Simulation summary

clean Si(111)-2×2 with adatoms, gain peak (mostly the scissor of BH2 bonded to Si) in the infrared difference spectrum (after less before, reacting groups only, field normal to the surface, 20 cm-1 line width) of the step BH3(g) → BH2* + H* (at an adatom and the nearest rest atom (bare Si and bare Si)), cell area 1.5 nm² by r2SCAN+rVV10 (remark: not checked against measurements; this method's intensities are noisy on Si and Ge, and weak ones by twofold or more; the product may have lower forms) -> IR intensity gain per cell, expressed as a single line of equal peak height 6.0 km/mol